DFT results

formula	space group	system	functional	remark	result	experiment
LaLuO3	Pnma	+1% uniaxial strain along [100]	r2SCAN+SOC	-	calculated lowest direct bandgap 4.444 eV	unstrained LaLuO3 (perovskite, Pnma): optical gap = 5.6 eV
tetragonal zinc silicon nitride	I-42d	-	AK13	-	electron band mass 0.35 m_0	-
Ag2Te2S	C2/m	-	r²SCAN	-	cell volume per atom 27 Å³/atom	-
TiRuNiAl	F-43m	-	HSE06	-	Fermi-surface average of vF 4.172 10⁵ m/s; elastic stiffness coefficient c11 173.0 GPa; elastic stiffness coefficient c12 223.5 GPa; elastic stiffness coefficient c44 119.1 GPa	-
cubic AgAl5Se8	F-43m	-	rev-vdW-DF2	-	enthalpy of formation -0.8 eV/atom	-
monoclinic Sr3Ba3Te2Se4	C2	-	HLE17	doubtful	electron band mass 0.49 m_0	-
monoclinic RhBa4AsBr2	P2/m	-	evGW@r2SCAN	-	calculated band gap 1.5 eV	-
CaBiAsO6	P312	-1% biaxial strain in the (11-20) plane	LDA	-	calculated band gap 1.6 eV	-
orthorhombic MgGaInO4	Imma	-	r²SCAN	-	cell volume per atom 12 Å³/atom	-
rhombohedral sodium gallate	R-3m	-	HSE06	-	calculated band gap 2.6 eV	-
Cs2SrMg2S4	C2/m	-1.6% biaxial strain in the (001) plane	TASK	-	calculated band gap 4.8 eV	-
In4GeS3	I4/mmm	-	LDA	-	calculated band gap 0.0 eV	-
SrCaSb2N2	Pm	-	optB86b-vdW	doubtful: it includes the strain energy of another functional's geometry	enthalpy of mixing ΔH_mix from the P21/m end members CaSbN and SrSbN 23.31 meV per atom	-
trigonal Al2GaSb3	P3m1	at 4 GPa	GW (G0W0 from PBE)	-	calculated band gap 1.3 eV	-
monoclinic SnAg2BaS2Te2	C2	-	HSE06	-	calculated band gap 1.5 eV	-
rhombohedral AgLaSSe	R-3m	-	r²SCAN	-	mh* (harmonic average over directions) 1.066 m_0	-